Calculated properties

Formula	Symmetry	Case	Method	Remark	Electron affinity [eV]
ordered GaSe0.5S0.5	-	sheet	DFT-LDA	-	4.0
Te2SeO7	-	sheet	HISS	-	4.3
CsBeF3 (100) surface	P212121, No. 19	thickness t = 9.6 Å	HISS+SOC	-	0.5
Mg2CdZnSe4	I-42m	(100) surface, 11.8 Å film	r2SCAN meta-GGA	-	5.3
ordered HfS1.5Te0.5	C2/m, No. 12	sheet, 3-layer-thick film	r2SCAN+D3(BJ)	doubtful	5.0
Ta2Se3 (010) surface	P21/m, No. 11	thickness t = 10.1 Å	HSE12	-	4.2
ordered GeS0.5Te0.5	-	sheet	GGA-PBEsol	doubtful	3.6
YSI	-	point defect Se_{S} in a sheet, substitution level 1/12	DFT-LDA	-	4.1
LiLuTe2 (11-20) surface	R-3m, No. 166	thickness t = 10.5 Å	r2SCAN+SOC	-	3.6
RbCaCO3F (11-20) surface	P-6m2, No. 187	thickness t = 7.7 Å	GAM	-	1.7
MgZn2O3 (11-20) surface	P-3m1, No. 164	thickness t = 6.0 Å	GGA-PBEsol	-	4.3
RbKS	Pnma	(110) surface, 10.6 Å film	rVV10	-	1.7
KPdH (100) surface	Cmcm, No. 63	thickness t = 13.6 Å	HISS+SOC	-	2.4
CdZn4S3Te2 (010) surface	Imm2, No. 44	thickness t = 8.1 Å	HSE06 hybrid DFT	-	3.5
TlGaO2 (010) surface	Ima2, No. 46	thickness t = 12.0 Å	r2SCAN meta-GGA	-	2.5
Pb4SnS5 (11-20) surface	R-3m, No. 166	thickness t = 8.3 Å	HSE06 hybrid DFT	-	3.1